DFT results

CuSnO₂, 2D sheet, under an in-plane biaxial strain of +0.75% by GGA-PBEsol (remark: doubtful) -> near-Fermi-level density of states (DOS, window half-width ≈ 0.2 eV) 0.282 states/eV per atom
orthorhombic PtPdSi₂ (Pmn2₁, no. 31), under uniaxial strain of -3% in the [010] direction by GGA-PBE -> near-Fermi-level density of states (DOS, window half-width ≈ 0.2 eV) 0.246 states/eV per atom
orthorhombic Ni₃Ag₃Al₂ (Pmm2, no. 25) by GGA-PBEsol -> near-Fermi-level density of states (DOS, window half-width ≈ 0.2 eV) 0.558 states/eV per atom
rhombohedral CuZnO₂ (R3m, no. 160) by DFT-LDA -> near-Fermi-level density of states (DOS, window half-width ≈ 0.2 eV) 0.646 states/eV per atom
WCrB8 (C2/m), +0.8% biaxial strain in the (010) plane by WC -> near-Fermi-level density of states (DOS, window half-width ≈ 0.2 eV) 0.108 states/eV per atom
MoRu3 (Imm2), +1.5% uniaxial strain along [001], other dimensions held by GGA-PBEsol -> near-Fermi-level density of states (DOS, window half-width ≈ 0.2 eV) 0.857 states/eV per atom, ⟨vF⟩ 4.875 10⁵ m/s, elastic strain energy 5.061 meV per atom, applied uniaxial stress (σ > 0 for tension) 7.933 GPa
tetragonal ZrTi₂N₃ (I4/mmm, no. 139) by DFT-LDA -> near-Fermi-level density of states (DOS, window half-width ≈ 0.2 eV) 0.372 states/eV per atom
hexagonal NbWTe₄ (P-6m2, no. 187) by r2SCAN+rVV10 -> near-Fermi-level density of states (DOS, window half-width ≈ 0.2 eV) 0.525 states/eV per atom
B2 CoGa (Pm-3m, no. 221), under uniaxial strain of -1.2% in the [110] direction by AM05 -> near-Fermi-level density of states (DOS, window half-width ≈ 0.2 eV) 0.595 states/eV per atom, ⟨vF⟩ 2.843 10⁵ m/s, elastic strain energy 0.732 meV per atom, applied uniaxial stress (σ > 0 for tension) -1.444 GPa
trigonal WZrS₃Se (P3m1, no. 156), biaxial ε∥ = +1.2%, (0001) plane by r2SCAN+rVV10 (remark: doubtful) -> near-Fermi-level density of states (DOS, window half-width ≈ 0.2 eV) 0.216 states/eV per atom
SnMoTe₄, 2D sheet by GGA-PBE -> near-Fermi-level density of states (DOS, window half-width ≈ 0.2 eV) 0.563 states/eV per atom
orthorhombic Co₃NiSn₂ (Amm2, no. 38) by GGA-PBEsol -> near-Fermi-level density of states (DOS, window half-width ≈ 0.2 eV) 1.205 states/eV per atom, spin polarization near the Fermi level -54.79 %, largest on-site spin moment 0.924 μ_B
tetragonal PtCoNiAl (P4mm, no. 99) by GGA-PBEsol -> near-Fermi-level density of states (DOS, window half-width ≈ 0.2 eV) 0.996 states/eV per atom, ⟨vF⟩ 2.347 10⁵ m/s, spin polarization near the Fermi level -45.38 %, largest on-site spin moment 1.323 μ_B
γ′-TaCo₃, biaxial ε∥ = -3%, (111) plane by GGA-PBE -> near-Fermi-level density of states (DOS, window half-width ≈ 0.2 eV) 0.851 states/eV per atom, ⟨vF⟩ 2.794 10⁵ m/s
B2 TiRu (Pm-3m, no. 221) by GGA-PBE -> near-Fermi-level density of states (DOS, window half-width ≈ 0.2 eV) 0.272 states/eV per atom, Voigt–Reuss–Hill shear modulus 108.1 GPa, Young's modulus (Voigt–Reuss–Hill average) 277.8 GPa, elastic stiffness coefficient c11 414.2 GPa, elastic stiffness coefficient c12 114.9 GPa, elastic stiffness coefficient c44 86.82 GPa
trigonal GaBNP (P3m1, no. 156), in the unit cell of AlBNP by DFT-LDA -> near-Fermi-level density of states (DOS, window half-width ≈ 0.2 eV) 0.152 states/eV per atom, ⟨vF⟩ 12.41 10⁵ m/s
trigonal WPtS₂Se₂ (P3m1, no. 156) by r2SCAN+rVV10 (remark: doubtful) -> near-Fermi-level density of states (DOS, window half-width ≈ 0.2 eV) 0.166 states/eV per atom
TiCrO2Br2 (Pmm2), on the lattice of TiCrO2Cl2 by vdW-DF-cx+U -> near-Fermi-level density of states (DOS, window half-width ≈ 0.2 eV) 0.528 states/eV per atom, spin polarization near the Fermi level 100 %, largest on-site spin moment 3.114 μ_B
cubic NbMoCo₄ (F-43m, no. 216), biaxial ε∥ = -3.6%, (001) plane by GGA-PBE -> near-Fermi-level density of states (DOS, window half-width ≈ 0.2 eV) 1.657 states/eV per atom
hexagonal Ti₆GaBSb (P-6, no. 174), under 8 GPa by GGA-PBE -> near-Fermi-level density of states (DOS, window half-width ≈ 0.2 eV) 0.641 states/eV per atom
trigonal AuPd₃In₄ (P3m1, no. 156) by DFT-LDA -> near-Fermi-level density of states (DOS, window half-width ≈ 0.2 eV) 0.369 states/eV per atom
hexagonal PtSSe (P-6m2, no. 187) by r2SCAN+rVV10 -> near-Fermi-level density of states (DOS, window half-width ≈ 0.2 eV) 0.548 states/eV per atom
FePt2Ni5 (P4/mmm) by r2SCAN meta-GGA -> near-Fermi-level density of states (DOS, window half-width ≈ 0.2 eV) 0.910 states/eV per atom, spin polarization near the Fermi level -67.74 %, largest on-site spin moment 3.236 μ_B
monoclinic Ta₂W₂CN (P2/m, no. 10), under uniaxial strain of -0.75% in the [100] direction by GGA-PBEsol -> near-Fermi-level density of states (DOS, window half-width ≈ 0.2 eV) 0.427 states/eV per atom, elastic strain energy 0.709 meV per atom, applied uniaxial stress (σ > 0 for tension) -2.451 GPa